[HSE] InAlP2 [P-4m2], interstitial P: transition level above valence band (+1/0) = 1.16 eV, transition level below conduction band (+1/0) = 1.11 eV, transition level above valence band (0/-1) = 1.36 eV, transition level below conduction band (0/-1) = 0.91 eV
[r2SCAN with HSE06 band edges] ordered In0.75Ga0.25P [P-43m], substitutional Mg impurity at the In site: transition level above valence band (0/-1) = 0.05 eV, transition level below conduction band (0/-1) = 1.52 eV
[HSE] YOF [Pnma], interstitial H: transition level above valence band (+1/-1) = 3.81 eV, transition level below conduction band (+1/-1) = 2.84 eV
[r2SCAN with HSE06 band edges] cubic magnesium germanide, Li interstitial: transition level above valence band (+1/0) = 0.50 eV, transition level below conduction band (+1/0) = 0.01 eV
[r2SCAN+rVV10 with HSE06 band edges] cesium holmium cadmium telluride CsHoCdTe3 [Cmcm], Te vacancy defect, 8f site, fractional coordinates 0, 0.38, 0.54 (remark: further charges may be stable; 4f levels left out): transition level above valence band (+2/+1) = 0.52 eV, transition level below conduction band (+2/+1) = 1.67 eV, transition level above valence band (+1/0) = 0.54 eV, transition level below conduction band (+1/0) = 1.65 eV
[DD-RSH-CAM] TlCd(NO2)3 [R3], native Tl interstitial: transition level above valence band (+1/0) = 3.88 eV, transition level below conduction band (+1/0) = 2.05 eV
[HSE] NiAs-type magnesium telluride [P6_3/mmc], Li interstitial: transition level above valence band (+1/0) = 1.50 eV, transition level below conduction band (+1/0) = 0.01 eV
[r²SCAN] β-gallium oxide, pair made of a substitutional Sn impurity at the Ga site and a substitutional Mg impurity at the Ga site: transition level above valence band (+1/0) = -0.07 eV
[DD-RSH-CAM] Sr2BN2F [Pnma], substitutional Be impurity at the B site: transition level above valence band (0/-1) = 1.95 eV, transition level below conduction band (0/-1) = 3.05 eV
[HSE] aragonite calcium carbonate [Pnma], O vacancy defect, 8d site (0.09, 0.03, 0.82): transition level above valence band (-1/-2) = 5.49 eV, transition level below conduction band (-1/-2) = 0.72 eV
[HSE] ferroelectric orthorhombic hafnium oxide, substitutional B impurity at the Hf site (remark: further charges may be stable): transition level above valence band (+3/+1) = 0.77 eV, transition level below conduction band (+3/+1) = 5.31 eV, transition level above valence band (+1/-1) = 1.22 eV, transition level below conduction band (+1/-1) = 4.86 eV
[HSE] ordered In0.75Ga0.25N [Cm], substitutional Si impurity at the Ga site (remark: further charges may be stable): transition level above valence band (+1/0) = 1.02 eV, transition level below conduction band (+1/0) = 0.00 eV